DFT results

When a (100)-oriented surface of FeHf6Ni in No. 139 (film 11.2 angstroms in thickness) is calculated with DFT-PBEsol, the density of states within about 0.2 eV of the Fermi energy is 1.002 states/eV per atom.